Calculated properties

compound & space group & case & theory & remark & top zone-centre optical mode [cm-1] \\
\hline
NbNi$_6$Sn & P4/mmm, tetragonal & - & HSE06 & without LO-TO splitting & 268 \\
LuZnPO & R-3m & on the lattice of LaZnPO & r2SCAN & without LO-TO splitting & 466 \\
Ru2TaNbN4 & P3m1 & - & PBEsol & without LO-TO splitting & 717 \\
Ca$_2$PtAu & Amm2, orthorhombic & - & PBEsol & without LO-TO splitting & 206 \\